Computed values

SnPt2Gd in P6_3/mmc, no. 194
functional: r²SCAN
width of the hyperbolic region: 0.00 eV
⟨ε2^inter⟩ (800–2500 nm): 26

Zn17Th2 in R-3m, no. 166
functional: r²SCAN
width of the hyperbolic region: 0.00 eV
⟨ε2^inter⟩ (800–2500 nm): 49

TlLuTe2 in R-3m
functional: r²SCAN+rVV10
B0: 38 GPa

ThCr2Si2-type Co2TlS2
functional: r²SCAN
occupied S 3p band center relative to the Fermi level: -4.16 eV

Y5PTe4 in I4/mmm
functional: r²SCAN+rVV10
remark: metallic, and in good metals electrons carry most of the heat
bulk/shear modulus ratio: 1.78
longitudinal sound velocity: 4.47 km/s
transverse elastic wave velocity vt: 2.53 km/s
average sound speed v_avg: 2.81 km/s
characteristic Debye temperature Θ: 277 K
minimum lattice contribution to the thermal conductivity: 0.58 W/m-K

In3RhSc2YGe2 in Amm2, no. 38
functional: r²SCAN
absorption cross section per unit volume of a small sphere in water from 400 to 700 nm: 9.9 μm²/μm³
absorption cross section per unit volume of a small sphere in water from 700 to 1350 nm: 3.5 μm²/μm³

V3NaBr8 in R-3m, no. 166
functional: r²SCAN
mean V spin moment together with the spin it induces in its surroundings: 2.66 Bohr magnetons

MgAg2F4 in Cmmm, no. 65
functional: r²SCAN
energy separation ΔE to the next valence band: 0.13 eV